## marcasite-type RuN₂(001) surface, slab thickness = 4.0 Å
hybrid DFT (HSE06) results
theoretical band gap: 0.00 eV

## La₃Te₂S [#164], bromine dopant on a tellurium site (Br_Te), substituted fraction x = 1/8
DFT (PBEsol) results
density of states within about 0.4 eV of the Fermi level: 0.653 states/eV per atom

## CoAuIn(11-20) surface [#156], slab thickness = 8.9 Å
DFT (r2SCAN) results
density of states within about 0.2 eV of the Fermi level: 0.444 states/eV per atom
spin polarisation near the Fermi level: -28.27 %
largest spin moment on one atom: 1.886 μB

## La₂PdSi₃ [#69], neutral vacant palladium site (Va_Pd), 24-atom supercell, elemental reference states
DFT (PBEsol) results
defect formation energy: 2.32 eV

## Ca2BiAs [P4/mmm], Pb substituting for Bi, 1 in 8
hybrid DFT (HSE06) results
substitution energy: 0.39 eV

## HfTa₂C₂(010) surface [#71], slab thickness = 6.5 Å
hybrid DFT (HSE06) results
work function: 3.67 eV

## Pt₃Ga(101) surface [#140], slab thickness = 9.0 Å
rev-vdW-DF2 results
work function: 5.40 eV

## beta-SiC, bromine dopant on a carbon site (Br_C), Br doping level: 6.25%
DFT (LDA) results
remark: doubtful
net spin moment of the cell: 0.215 μB
largest spin moment on one atom: 0.002 μB